First-principles data

OH-terminated α-cristobalite SiO2(101) bearing 4.9 single Si–OH groups per square nanometer, surface O atom (bonded to H and Si, and to Hf of the adsorbate; level with the adsorbate-free surface's top heavy atom) beside the adsorbed product of the step O-HfCl3* + glycol → O-HfCl2(OCH2CH2OH)* + HCl (earlier: HfCl4 binds at O-H and loses Cl as HCl), coverage 0.61 per nm² by PBEsol ΔSCF on r2SCAN+rVV10 geometries (remark: its lab check passed, but had no case like this; the product may have lower forms) → BE(O 1s) relative to E_vac of the surface prior to adsorption (single-line experimental calibration) 539.46 eV, ΔEB(O 1s) relative to the substrate line 1.52 eV